Simulation summary

Calculations on SiH2(NEt2)2 adsorbed on amorphous SiO2 with 4.1 Si-CH3 per nm² (coverage 0.69 per nm², intact) with rev-vdW-DF2//r²SCAN+rVV10 (remark: not checked against measurements; one small patch, and a learned potential made the glass) yield a binding energy to the surface (negative if bound) of -0.65 eV.

With r²SCAN+rVV10//rev-vdW-DF2, we obtain for the Mo(HF)NF₄ adsorbate on the mixed molybdenum/nitrogen termination of beta-Mo₂N(001) (remark: the same calculation in rev-vdW-DF2 missed its lab check; may include the slab's own magnetism; some starts fell apart, so it may be short-lived) an E_f (vs. Mo(s), HF(g), NH₃(g), H₂(g)) of -5.25 eV.